DFT results

According to r2SCAN+rVV10, a Cl atom (bonded to Ta of the surface) of reacted SiH2Cl2 (split into ClH2Si (on O) and Cl (on Ta)) on amorphous Ta2O5 with 4.7 OH per nm² (coverage 0.79 per nm²) (remark: one small patch, and a learned potential made the glass; the surface is metastable, as it has a lower form; other products may be lower) has a distance from adsorbate Cl to the bonded surface Ta atom of 2.42 Å and a height h above the top non-H atom of the adsorbate-free slab of 0.0 Å.